{"compound": "pyridine adsorbed on bare bixbyite In2O3(111)", "system": "coverage 0.56 per nm², intact", "method": "r2SCAN+rVV10", "binding energy to the surface (negative if bound) [eV]": -1.40}
{"compound": "3-atom Pd cluster on the Ta(110) surface", "system": "lowest-energy structure found, unreacted with the surface", "method": "r2SCAN+rVV10", "remark": "this method missed its lab check; this method wrongly makes the bulk metal magnetic", "E_form per atom (vs. bulk metal) [eV]": -1.05}
{"compound": "Ru(0001), with a quarter layer of O in hcp hollows (2×2)", "system": "Cl atom (in Cl2Si; bonded to Si, and to Ru of the surface) of reacted SiCl4 (split into Cl2Si (on O and Ru) and 2 × Cl (on Ru)), coverage 0.99 per nm²", "method": "RPBE ΔSCF on r2SCAN+rVV10 geometries", "remark": "its lab check passed, but had no case like this; other products may be lower", "Cl 2p3/2 binding energy (referenced to the Fermi level, calibrated to one measured line) [eV]": 198.81}
{"compound": "sp²-bonded a-BN", "system": "reaction B-N + HF → B-F + H-N of one molecule with one B-N bond, a single typical 1.42 Å bond between the attacked B (bound to 3 N) and the leaving N (bound to 3 B, angles to the bond 102° and 115°)", "method": "PBE0-D3(BJ) on r2SCAN+rVV10 geometries", "remark": "the glass is a bond-switching model", "computed E_LUMO − E_HOMO at Γ for the starting cell without the molecule [eV]": 4.25}
{"compound": "CH2 adsorbed on C54-TiSi2(111) with Si termination", "method": "rev-vdW-DF2", "shortest C–Si bond length between adsorbate and surface [angstrom]": 1.88, "shortest C–Ti bond length between adsorbate and surface [angstrom]": 2.39, "shortest H–Ti bond length between adsorbate and surface [angstrom]": 2.10, "longest C-H bond length in the adsorbate [angstrom]": 1.13}
{"compound": "CH at an selenium site in freestanding monolayer 2H-WSe2", "method": "HSE06", "equilibrium charge state at midgap [e]": -1, "highest stable charge state [e]": 0.00, "minimum stable defect charge q_min [e]": -1}
{"compound": "Si(110)–SiO2 interface", "system": "Si atom (bonded to 1 O at 1.67 Å and 3 Si at 2.32 to 2.35 Å; 4.1 Å from the defect's centre; 1.0 Å into the Si from the interface) at a Si vacancy (charge 0; 1.0 Å into the Si from the interface) in a stack", "method": "PBEsol ΔSCF on HSE06 geometries", "remark": "atoms' shifts narrowly missed their lab check; one small model of the interface; atoms move off their sites; the frozen core made Si's shifts 12% too large in test molecules", "final-state relaxation part of the Si 2p chemical shift vs. the average line inside defect-free silicon [eV]": 0.36}
{"compound": "clean W(110)", "system": "reaction [C3H7O]* + Hf(NMe2)4 → NMe2* + [C3H7O]Hf(NMe2)3 (Hf(NMe2)4 = tetrakis(dimethylamido)hafnium) at a full inhibitor layer of isopropanol (bound by iPrOH → C3H7O* + ½ H2; 4.0 per nm²), less one molecule per cell,, in-plane cell area 1.48 nm²", "method": "rev-vdW-DF2//r2SCAN+rVV10", "remark": "not checked against measurements; from a constrained structure, not a true saddle", "saddle-point energy relative to the isolated reactants [eV]": 0.93, "barrier height measured from the adsorbed state [eV]": 1.53}
{"compound": "amorphous In-Ga-O with In:Ga = 1:5", "system": "In atom (bonded to 6 O; 3.74 Å from the defect) at interstitial H (charge +1; as a hydroxyl; nearest metals Ga at 2.3 Å, Ga at 2.4 Å, Ga at 2.5 Å, Ga at 2.8 Å and Ga at 3.4 Å)", "method": "HSE06 on r2SCAN geometries", "remark": "such values missed their lab check, which had only other elements; a learned potential made the glass; includes a lasting rearrangement of the glass; the sign means little, as η is near 1", "C_Q(¹¹⁵In) [MHz]": 111}
{"compound": "a-SiO2 slab with 4.1 surface OH per nm²", "system": "reaction Ru(C6H6)(chd) → Ru(C6H6)* + chd (Ru(C6H6)(chd) = (benzene)(1,3-cyclohexadiene)ruthenium) at a full inhibitor layer of bis(dimethylamino)dimethylsilane (bound by SiMe2(NMe2)2 + H* → SiC4H12N* + C2H7N; 2.1 per nm²), at a gas pressure of 10 Pa, in a 1.45 nm² simulation cell", "method": "transition-state theory on rev-vdW-DF2//r2SCAN+rVV10", "remark": "not checked against measurements; from a constrained structure, not a true saddle; includes a rearrangement of the surface; one patch of a glass that a learned potential made; the constraint may raise the top; the products lie above the transition state; the slab has a lower form; with estimated vibrations", "log10 of the surface reaction rate constant relative to the adsorbed state, k in s⁻¹, T = 250 °C": -21.7}
{"compound": "NiAl (CsCl prototype), Σ3 (111)[1-10] symmetric tilt grain boundary, Ni on Al site", "system": "substituting on the most compressed Al site, one antisite atom per 0.57 nm²", "method": "r2SCAN", "remark": "not checked against measurements", "E_seg vs. substitutional solute in bulk NiAl (E_seg < 0: segregation favored) [eV]": -0.08}
{"compound": "wurtzite GaN with substitutional Be on 12.5% of cations, charge-compensated by N vacancies on 4.17% of the N sublattice", "system": "relaxed lattice parameters and positions (zero stress), one Ga42Be6N46 SQS, no configurational averaging", "method": "r2SCAN", "remark": "the same calculation in r2SCAN+rVV10 missed its lab check", "high-frequency relative permittivity ε∞ perpendicular to c": 5.30, "out-of-plane optical dielectric constant (parallel to c)": 5.42}